{"formula": "orthorhombic LaCeIr2Ga6", "sg": "No. 38", "case": "+2% biaxial strain in the (001) plane", "xc": "hybrid DFT (HSE06)", "calculated band gap Eg [eV]": 0.00}
{"formula": "stannite Cu2HgSiTe4", "sg": "No. 121", "case": "+1% biaxial strain in the (110) plane", "xc": "DFT-PBEsol", "volume [Å³ per atom]": 27.6}